DFT results

Crystal	Space group	System	Method	Remark	Result
Ag3BiSe4	P2_1/c	-	r2SCAN+rVV10	-	cell volume per atom 24 Å3/atom
Ga2VO4	Imma	-	r2SCAN+U	-	mass density 5.78 g/cc; formation energy ΔE_cp relative to the most competing phases 49 meV atom⁻¹; N(E_F) 0.04 per eV per atom
Na2Zn2O3	P4_32_12	-	r2SCAN	-	net spin moment 0.0 μB per atom
GdIr2B2	Fddd	(111) facet	PET-MAD, on structures that it relaxed and DFT didn't	on (111), O next to Gd, H to Gd and Ir	MLIP activation barrier E_a for dissociation of adsorbed H2O at MLIP-optimized geometries 0.08 eV; energy of the H2O dissociation transition state, optimised and evaluated with a machine-learned interatomic potential -1.17 eV